## amorphous SiO2 with 4.1 OH per nm², reaction O-H* + MoOCl4 → O-MoOCl3* + HCl at a full inhibitor layer of trimethoxy(propyl)silane (bound by Si(nPr)(OMe)3 + H* → SiC5H13O2* + CH4O; 2.8 per nm²), 1.45 nm² cell, gas at 10 Pa
transition-state theory on HSE06-D3(BJ)//r²SCAN+rVV10 results
remark: not checked against measurements; one patch of a glass that a learned potential made; the slab has a lower form; with estimated vibrations
log10 of the net rate per site in s⁻¹ at 250 °C, ignoring competing reactions: -25.3
log10 of the net rate per site in s⁻¹ at 400 °C, ignoring competing reactions: -19.9
log10 of the net rate per site in s⁻¹ at 550 °C, ignoring competing reactions: -16.4